Simulation summary

## Mg5Cd5Y2 in Pmma, 2 + 2 superlattice
r²SCAN results
formation enthalpy: -0.16 eV per atom

## Ba2Ca2SeSTe2 in P-1, 2 + 2 superlattice
sX-LDA results
computed band gap: 1.84 eV

## Ni2PdPtSi2 in P21/m, 2 + 2 superlattice
PET-OMat-S (machine-learned potential) results
formation enthalpy: -0.66 eV per atom

## MoPdPt in Cmme, 2 + 2 superlattice
GGA-PBEsol results
Debye temperature from elastic constants: 382.2 K